DFT results

We ran r²SCAN on Cs4BeBi2 (space group R-3m, no. 166) (remark: without LO-TO splitting) and found that its ω_max(Γ) is 654 cm^-1.

We ran PET-OMAD-S (machine-learned potential) on Nb6Pt3CuNi2 (space group C2/m) (at 10 GPa) (remark: without LO-TO splitting) and found that its ω_max(Γ) is 281 cm^-1.